DFT results

We ran r2SCAN+U on cubic Sr6MnO8 in Fm-3m and found that its Vzz at the Sr nucleus is 11.9 ×10²¹ V/m², its EFG asymmetry parameter η at the Sr site is 0.58, its magnitude of CQ(Sr) is 87.9 MHz, its highest-frequency Sr NQR line is 14.2 MHz and its Vzz at the Mn nucleus is 0.00 ×10²¹ V/m².